DFT results

| compound | space group | system | method | result |
|---|---|---|---|---|
| rhombohedral YPd4Cu2Si | R-3m | under biaxial strain of +1.5% in the (0001) plane | DFT-r2SCAN | cell volume per atom 15 A^3/atom |
| MgCd5S5Se | P3m1 | - | DFT-PBEsol | formation energy per atom -0.7 eV atom⁻¹ |